Simulation summary

formula; space group; system; theory; surface energy [J/m2]
WSe₂; P6₃/mmc, hexagonal; (0001) facet; r²SCAN+rVV10; 0.20
Mg3Rh4Al; R-3m; (10-11) surface; r2SCAN; 2.04